Calculated properties

Calculations on LiMgCu12Al2 (Imm2, no. 44) with GGA-PBEsol yield a density of states within about 0.4 eV of the Fermi level of 0.271 states/eV per atom.

Calculations on VSe5 (Cmcm) (spins ferromagnetic) with r²SCAN-L (remark: doubtful) yield a density of states within about 0.4 eV of the Fermi level of 0.181 states/eV per atom.